a shorted capacitor of polar (Pca21) Hf0.5Zr0.5O2 (001) between Ti-ended TiN(111) electrodes (8 cation planes thick, ordered alloy, rock-salt TiN strained to fit the film, abrupt single-domain model, polarization counted from cubic fluorite, with Ta in place of all the outermost cations and 1/2 O added for each outermost cation at its top interface, polarized away from the top interface) was studied in spin-polarized r2SCAN+rVV10 on geometries relaxed without spin (remark: the same calculation in HSE06 missed its lab check; the film became distorted at an interface), where its φBn at the interface where P points from the electrode into the film equals 1.30 eV, its n-type SBH (polarization into the interface) equals 0.37 eV, its hole Schottky barrier height with polarization pointing away from the interface equals 3.27 eV and its hole SBH at the interface on the head side of the polarization vector equals 4.21 eV.